DFT results

## gallium vacancy near the interface of SiO2 with the (1-100) surface of GaN, 0.6 Å deep in GaN from interface 2, site coordinated by 3 N and 1 O
HSE06 results
remark: one site in one model; a metastable level; a nearby site is lower; a lower state of another sort isn't counted; includes a wider rearrangement of the stack; not converged with the cell's size; this method missed its lab check; includes rebonding
optical (vertical) defect level for charge -2 → -1, referenced to the valence band edge of GaN: 1.28 eV
Franck-Condon relaxation energy in charge state -1 after the vertical transition from -2: 1.69 eV
total mass-weighted displacement, -1/-2: 25.8 amu^½ Å